ωB97X-D3(BJ) run on transition state of the gas-phase ligand exchange Ti(N(CH3)2)3Cp + Si2H6 → TiH(N(CH3)2)2Cp + CH3N(CH3)SiH2SiH3, S = 0 pathway finished: r_Si–N (forming bond) = 2.20 angstrom, Mayer bond order (MBO) of the Si–N bond being formed = 0.33
r²SCAN run on OsAl (Pm-3m), Mn migration by the vacancy mechanism, on Os's site, paired with a vacancy of Os (remark: this method missed its lab check; an upper bound) finished: Q at fixed vacancy concentration = 2.84 eV
r²SCAN run on single H substituting for one O in amorphous Sn–Zn oxide of composition Sn:Zn = 1:1, -1 charge state, H–Sn and H–Zn bond lengths 1.76 and 1.93 Å, shortest H···O distance 2.34 Å (remark: a learned potential made the glass; this method's wavenumbers just missed their lab check) finished: highest harmonic vibrational frequency of H = 1665 cm-1, net atomic charge of H from Bader analysis = -0.40 e
harmonic transition-state theory on RPBE//rev-vdW-DF2 run on reaction Cu(hfac)(cod)* → Cu(cod)* + hfac* on Al-terminated θ-CuAl2(001) precovered with 21.9 Cu per nm², 1.83 nm² cell, cod: 1,5-cyclooctadiene, hfac: hexafluoroacetylacetonate (remark: the saddle has no imaginary mode on a rigid slab; the surface itself rearranges; counts from the reactant's rearranged layer; the layer is metastable; an earlier saddle may be higher; may be too fast, as any rise to the separated fragments isn't counted) finished: log10 of the probability of reaction per surface impingement from the gas at 300 °C = -10.1
RPBE ΔSCF on r²SCAN+rVV10 geometries run on bare Pt(111), Ga atom (in C2H6Ga; bonded to 2 C, and to 3 Pt of the surface) of the adsorbed product of the step GaMe3 → GaMe2* + Me*, coverage 0.94 per nm² (remark: not checked against measurements; the program warned about the relaxation's electronic state; the product may have lower forms) finished: work-function-corrected Ga 2p3/2 core-level shift relative to Ga bonded to 3 C in gaseous GaMe3 (adsorbate-free surface Φ added) = -1.62 eV
PBE0-D3(BJ)//ωB97X-D3(BJ) run on the gas-phase silylation Mo(CH2CHCH2)Cp(CO)2 + Si2Cl6 → Mo(SiCl3)Cp(CO)2 + SiCl3CH2CHCH2 (remark: not checked against measurements; an atom bridges the metal and another atom in the product) finished: 298 K reaction enthalpy = 15.7 kJ mol⁻¹
HSE06 on r²SCAN geometries run on amorphous oxide of In and Ga in the atomic ratio 1:2, In atom (neighbours O at 2.03, 2.14, 2.16, 2.16, 2.20 and 2.34 Å; nearest metal Ga at 2.99 Å; 3.33 Å from the defect) at interstitial H (charge +1; as a hydroxyl; nearest metals Ga at 2.6 Å, Ga at 2.6 Å, Ga at 2.7 Å, Ga at 3.1 Å and In at 3.3 Å) (remark: such values missed their lab check, which had only other elements; a learned potential made the glass; includes a lasting rearrangement of the glass) finished: QCC C_Q for In-115 = 220 MHz, EFG asymmetry parameter η = 0.77
HSE run on 4H-SiC (P63mc), Al on Si's site next to Cl on C's site, 4H polytype, charge -1, spin 1/2, on the hexagonal site of C and the quasi-cubic site of Si, about C1 symmetry finished: net spin magnetization summed over all Al sites = 0.00 electrons, net spin magnetization summed over all C sites = 0.29 electrons, net spin magnetization summed over all Cl sites = 0.02 electrons, net spin magnetization summed over all Si sites = 0.69 electrons
PBEsol on rescaled r²SCAN geometries run on Al₃Ti (titanium trialuminide) (I4/mmm, #139), unsupported nanowire of diameter 0.43 nm with its axis along [001], made, Al3Ti-type (D022), 8 atoms per axial period, composition Al₆Ti₂, 300 K, transport along the wire (remark: not checked against measurements; partly reconstructed from the ideal cut) finished: ballistic conductance = 2.03 G₀, G_ballistic/A = 1.08 ×10¹⁵ S/m², bulk-normalized ballistic conductance per area = 2.15, conductivity relative to bulk at the same constant relaxation time = 3.43, ratio of majority-spin to total ballistic conductance = 26 %
PBEsol ΔSCF on r²SCAN+rVV10 geometries run on α-cristobalite SiO2(101) with 4.9 single silanols per nm², N atom (in C9H17N2O3Zr; bonded to 2 C and Zr; one of 2 alike) of the adsorbed product of the step O-Zr(C5H5)(NMe2)2* + O3 → O-Zr(NMe2)2(C5H5O3)* (earlier: ZrCp(NMe2)3 binds at O-H and loses NMe2 as HNMe2), coverage 0.61 per nm² (remark: not checked against measurements; the product may have lower forms) finished: N 1s core-level binding-energy shift relative to N bonded to 2 C and Zr in gaseous ZrCp(NMe2)3, averaged over 3 such atoms = 0.45 eV
r²SCAN+rVV10 run on clean P-terminated Si(001)-(2×1), neutral Bi atom on Si's site, cell cross-section 2.36 nm² parallel to the surface (remark: this method missed its lab check) finished: ΔE(9→2), negative when favorable = -1.04 eV, energy of the atom in the third layer between the dimer rows relative to the ninth layer = -0.51 eV, E_seg, 9th → 4th layer, between dimer rows (negative if favorable) = -0.33 eV, fourth-layer segregation energy under a dimer row, referenced to the ninth layer, negative if favourable = 0.27 eV, E_seg, 9th → 6th layer (negative if favorable) = -0.02 eV
rev-vdW-DF2 run on SiH₂CH₃ on Si-terminated NiSi₂(111) with 9.5 Cl atoms per nm² preadsorbed, 1.15 nm² of surface per periodic cell (remark: this method missed its lab check on clean surfaces; the surface itself rearranges; the layer rearranges into a higher form than its reference, and a lower one may exist) finished: E_f [CH₄(g)/SiH₄(g)/H₂(g) reference] = 0.74 eV, change in adsorbate binding energy from the clean surface (positive = weakened, negative = strengthened) = 1.23 eV
r²SCAN+rVV10 run on Ta(110) with its terrace covered by 0.8 Cl per nm², etch step *TaOCl + *Cl → TaOCl2(g) (the Ta is an adatom, and takes Cl from the terrace), simulation cell with a 1.23 nm² cross-section parallel to the surface (remark: not checked against measurements) finished: ΔE_r for forming the adsorbed products, before they desorb = 0.61 eV, energy change to the adsorbed product in its lowest-energy binding mode found = 0.43 eV
GGA-PBEsol run on vacancy-compensated Ca-doped HfO₂ in the antipolar Pbca structure, 6.25% Ca on cation sites, 3.12% V_O on O sites, on a (001) polar-phase template at +2% epitaxial strain, in its own energetically favored orientation, one Hf₃₀Ca₂O₆₂ quasirandom configuration (remark: not checked against measurements) finished: total energy relative to the ferroelectric orthorhombic (Pca2_1) film = -32.4 meV per formula unit
GGA-PBEsol run on polar orthorhombic (Pca21) HfO2 with Sr on 6.25% of the cation sites and compensating vacancies on 3.12% of the O sites, clamped to the polar phase's (001) plane at -2% biaxial strain, in its own lowest orientation, one quasi-random Hf30Sr2O62 cell (remark: not checked against measurements) finished: total energy relative to the ferroelectric orthorhombic (Pca2_1) film = -23.0 meV per formula unit
LDA run on perovskite SrTiO3 with 4 Na for Sr and 4 Nb for Ti in 8 formula units, one quasi-random cell, stress-free, space group P1, pseudocubic axes a ≤ b ≤ c (remark: not checked against measurements) finished: a-axis length = 3.837 angstrom, b = 3.869 angstrom, unit cell parameter c = 3.896 angstrom, volume per formula unit = 57.83 Å^3
ωB97M-V/SMD//B3LYP-D4 run on third transition state in the aqueous cleavage of the Si-H bond of SiF3-H by NH2O⁻, 3 further explicit waters, etchant at 1 mol/L, associative path; at this point: H transfer finished: WBI of the Si–H bond to the leaving group = 0.78, partial charge on the central Si from IAO population analysis = 1.68 e, IAO-derived partial atomic charge on the H being displaced = -0.30 e
DD-PBE0 on HSE06 geometries run on β-gallium(III) oxide (C2/m, #12), tellurium-on-oxygen substitution, charge +1, spin 1/2, on the O site with 3 Ga at a mean 1.91 Å, about Cs symmetry, nucleus: O with 3 Ga at 1.87 to 1.97 Å, 2.74 Å from the atom with the most spin, mean of 2 alike (remark: this charge is never the stable one) finished: ¹⁷O isotropic hyperfine coupling constant = -52.3 MHz, ¹⁷O anisotropic hfi parameter (A∥ − a)/2 = -15.5 MHz, C_Q(¹⁷O) = 4.93 MHz, site spin magnetisation (Voronoi-cell integration) = 0.099 electrons
RPBE//r²SCAN+rVV10 run on Si₀.₅Ge₀.₅(100) with each Si–Ge dimer capped by OH at Si and H at Ge, alternating sides along the row, etch step (*GeH)(*Si)2Si(OH) + HF(g) → (*GeH)(*Si)2SiF + H2O(g) (HF replacing OH), reacting Si initially bonded to O (1.66 Å), Si (2.35 Å), Si (2.36 Å) and Ge (2.47 Å), breaking the 1.66 Å bond, cell area 1.22 nm² (remark: r2SCAN+rVV10 missed its lab check on barriers; one random arrangement of the alloy) finished: E(TS) − E(adsorbed reactants) = 1.13 eV, transition state energy E_TS referenced to the free reactants = 0.78 eV, reverse activation energy relative to the adsorbed products = 1.20 eV
optB88-vdW//rev-vdW-DF2 run on reaction Ru(dmpd)2* → Ru(CH3C(CH2)CC(CH2)CH3)(dmpd)* + H* on Ru(10-11), dmpd: 2,4-dimethylpentadienyl (remark: this method puts whole depositions too far uphill; close to its periodic image, so may depend on the cell's size) finished: ΔE_r (each adsorbed species calculated separately) = -3.28 eV
HSE run on monoclinic zirconium dioxide, gold-on-zirconium substitution, total magnetization (μB): 1 for q = +2, 0 for q = +1, metastable minimum for q = +1 (remark: the host itself traps this carrier about as well) finished: trap level E_t − E_v (2+/+) = 0.37 eV, trap depth E_c − E_t (2+/+) = 4.92 eV
harmonic transition-state theory on RPBE//rev-vdW-DF2 run on SiHCl₃* → SiCl₃* + H* over Si-terminated tetragonal WSi₂(112) in the presence of 4.0 N(CH₃)₂ per nm², 1.24 nm² of surface per periodic cell (remark: the barrier may be too low, as DFT didn't follow the whole path; may be too fast, as any rise to the separated fragments isn't counted; the reactant is unbound in this method, so this means little) finished: log10(k_f/s⁻¹) at 200 °C = -0.6, log10(k_f/s⁻¹) at 300 °C = 1.7, log10(k_f/s⁻¹) at 400 °C = 3.4
G0W0 from r²SCAN + r²SCAN relaxation energies run on rock-salt magnesium oxide, carbon-on-oxygen substitution (remark: a charge may not be stable; an unsure finite-size correction; the carriers may be the host's own; the host's gap may be too narrow; not converged with the cell's size; not checked against measurements) finished: trap level E_t − E_v (6+/4+) = 0.51 eV
r²SCAN+rVV10 run on glassy In₂O₃, reaction In-O + H2S → In-SH + H-O of one molecule with one In-O bond, in the pristine host without the molecule, for one 2.15 Å bond chosen as representative, with 6 O around the target In and 3 In around the leaving O, at 90° and 119° to the bond (remark: a learned potential made the glass) finished: Bader charge on the attacked In atom = 1.94 e, leaving O Bader charge = -1.27 e
rev-vdW-DF2 on r²SCAN+rVV10 geometries run on amorphous H₁₂Si₁₀₈ (a-Si:H, 10 at.% H), reaction Si-H + H2S → Si-SH + H2 of one molecule with one Si-H bond, selected Si–H bond, r = 1.5 Å, low TS energy, Si (attacked) bound to 1 H and 3 Si, H (leaving) bound to 1 Si (remark: the same calculation in r2SCAN+rVV10 missed its lab check on reaction energies; a learned potential made the glass; some cells of the glass have a lower form) finished: reaction energy (relative to the gas-phase molecule and pristine glass, by-product in the gas phase, negative if exothermic) = -0.40 eV
optB88-vdW//rev-vdW-DF2 run on the reaction AlH2(CH3)* → AlH(CH3)* + H* on Al-terminated NiAl(100) (remark: this method puts whole depositions too far uphill) finished: ΔE_r (each adsorbed species calculated separately) = -0.16 eV
HSE06 on r²SCAN geometries run on amorphous In-Ga oxide (In:Ga = 3:1), O atom (bonded to 3 In and 1 Ga at 1.97 to 2.26 Å), defect-free, quenched sample 5 (remark: such values missed their lab check; a learned potential made the glass) finished: ¹⁷O C_Q = 1.91 MHz
LAK on r²SCAN geometries run on amorphous In-Ga-Zn oxide (In:Ga:Zn = 2:1:3), O atom (bonded to 4 Zn; 3.68 Å from the defect) at an O vacancy holding two H (charge +2; as one H on metal and a hydroxyl; the missing O was bonded to 4 In; nearest metals In at 2.2 Å, In at 2.2 Å, In at 2.5 Å, Zn at 3.0 Å and In at 3.1 Å) (remark: such values missed their lab check; a learned potential made the glass; includes a lasting rearrangement of the glass) finished: ¹⁷O C_Q = 2.55 MHz
r²SCAN run on diffusion of the N vacancy along the Σ11 (113)[1-10] symmetric tilt grain boundary in rock-salt TiN (remark: not checked against measurements) finished: migration energy along [11̄0] = 0.96 eV, migration energy along [332̄] = 2.46 eV, excess migration barrier over bulk for the easiest direction = -2.82 eV, migration barrier in the easiest direction minus the bulk's, plus the segregation energy = -2.72 eV
RPBE ΔSCF on r²SCAN+rVV10 geometries run on bare NiSi(010), in the setting Pnma, whose b is the shortest axis, I atom (bonded to 2 Ni of the surface) of reacted HfI4 (split into HfI2 (on Ni and Si), I (on Ni) and I (on Si)), coverage 0.89 per nm² (remark: not checked against measurements; the thin slab distorts; the surface is metastable, as it has a lower form; other products may be lower) finished: ΔBE(I 3d5/2) vs. I bonded to Hf in HfI₄(g) (adsorbate-free surface work function Φ added) = -2.71 eV
r²SCAN+rVV10 run on Ge(111) covered by 1 ML H (one per top Ge atom), etch step (*Ge)GeBr3 + Br(g) → *Ge• + GeBr4(g) (Br• breaking the last Ge-Ge back bond; once the site has reacted with 2 HBr), simulation cell with a 1.25 nm² cross-section parallel to the surface (remark: its electronic state is in doubt) finished: ZPE correction to the activation energy from the adsorbed state = 0.00 eV
r²SCAN ΔSCF run on BN (F-43m), S on N's site next to Si on B's site, charge 0, atom: Si with 3 N at 1.64 to 1.74 Å, 1 B at 1.92 Å and 1 S at 2.12 Å, part of the defect (remark: such values missed their lab check; the frozen core may make Si's shifts 10 to 20% too large) finished: Si 2p XPS chemical shift vs. Si on the B site (q = +1) = -2.86 eV, Si 2p BE shift due to initial-state effects, relative to the Si-on-B defect at q = +1 = -2.46 eV, final-state component of the Si 2p CLS (vs. Si_B with q = +1) = -0.40 eV